DFT results

[AM05] ordered Zr0.75Ti0.25O2 (P-43m, No. 215), (001)-plane biaxial strain: -0.8%: calculated band gap = 3.40 eV
[DFT-HSE06] Ca-Ga-Zn compound Ca2Ga3Zn (Cm, No. 8): calculated band gap = 0.00 eV
[GLLB-SC] Al3P2Sb (I-4m2, No. 119): calculated band gap = 1.84 eV
[MS2] Sr-Ag-Mg compound Sr2AgMg (P4/mmm, No. 123): calculated band gap = 0.00 eV
[DFT-HSE06] La-Rh-Ni-Ga compound LaRhNiGa2 (I-4m2, No. 119), in the SrRhNiGa2 lattice: calculated band gap = 0.00 eV
[SOGGA11-X] lithium niobate-type MgTiO3: calculated band gap = 7.28 eV; vs experiment: MgTiO3 (R-3): band gap = 3.7 eV (298 K)
[DFT-HSE06] In2AlAsSb2 (P3m1, No. 156): calculated band gap = 0.17 eV
[HSE03+SOC] Ir2PtCuAl2 (C2): calculated band gap = 0.00 eV
[DFT-HSE06] Ba2Nb2O7 (barium niobium oxide) (C2/m, No. 12), +3% [010] uniaxial strain: calculated band gap = 5.77 eV
[r2SCAN0] ordered Hg0.2Zn0.8S (I-4, No. 82), (001)-plane biaxial strain: -0.8%: calculated band gap = 3.52 eV
[evGW0@PBEsol] ordered Ga0.625Sc0.375N (P3m1, No. 156): calculated band gap = 3.37 eV
[r2SCAN+D3(BJ)-ATM] Sc-Cu-Zn compound Sc3Cu2Zn (P4/mmm, No. 123): calculated band gap = 0.00 eV